Calculated properties

Compound  System  Theory  Remark  Principal ³¹P hyperfine value (smallest in size) [MHz]  Principal ³¹P hyperfine value (middle in size) [MHz]  Principal ³¹P hyperfine value (largest in size) [MHz]
cubic GaP  complex of Mg incorporated on the Ga sublattice and Zn incorporated on the Ga sublattice, charge -1, spin 1/2, about Cs symmetry, nucleus: P with 4 Ga at 2.36 to 2.37 Å, 7.54 Å from the atom with the most spin  HSE06  probably depends on the cell's size; the isotropic part lacks core polarization  0.63  1.18  39.9